Simulation summary

HSE06 hybrid DFT run on Mg3Y4Bi [R-3m], (11-20) surface, 13.3 Å film (remark: doubtful: it includes the strain energy of another functional's geometry) finished: surface energy σ = 0.88 J m⁻²